Computed values

compound	symmetry	system	functional	result
NiSmBN (110)	#129	no spin	r2SCAN	surface formation energy 1.50 J/m²
CoMn3B4	#38	-	r2SCAN	average volume per atom 8.3 Å^3/atom